DFT results

Bi3SbS6 (space group P21/m) by r²SCAN+rVV10 → mean atomic volume 24.9 Å3/atom
Li2HfSe3 (space group C2/m, no. 12) by DFT (r2SCAN) → ρ 5.79 g/cm3, signed distance to the hull of all other phases (positive above) -37 meV per atom, cohesive energy Ec 4.38 eV per atom
Sr4AcAsSe4 (space group P4/nmm, no. 129) by r²SCAN+rVV10 → bulk modulus K 50 GPa
Y3Ni2(20-3) slab (space group C2/m, no. 12) by DFT (r2SCAN) → work function 2.82 eV
Ti3Ta2Re4Pd(101) slab (space group P4/mmm, no. 123) by DFT (r2SCAN) → γ_surf 3.12 J/m^2
Ta3Se7 (space group P-3, no. 147) by r²SCAN+rVV10 → enthalpy of formation -0.83 eV per atom
CdS2 (space group Pbca, no. 61) by r²SCAN+rVV10 → mean atomic volume 21.2 Å3/atom
Te3SO12 (space group P-1, no. 2) by r²SCAN+D4 → area-normalized exfoliation energy 14.7 meV/Å², exfoliation energy per unit area without the van der Waals term 3.4 meV/Å²